Formula & Space group & Method & Mean atomic volume [Å^3/atom] \\
\hline
CaMgAgAu & F$\bar{4}$3m, cubic & r²SCAN & 21.0 \\